aqueous conversion of [Cr(C2HO4)(H2O)4]²⁺ (octahedral, quartet, ligand bound by 2 carboxyl O, protonated at carboxyl O) to [Cr(C2HO4)(H2O)5]²⁺ (octahedral, quartet, ligand bound by 1 carboxyl O, protonated at carboxyl O), balanced by liquid water; ligand, in any protonation state: oxalate / PBE0-D3(BJ)/SMD//B3LYP-D4 with no outer waters (remark: not checked against measurements) / standard Gibbs energy change at 25 °C: -3.1 kJ/mol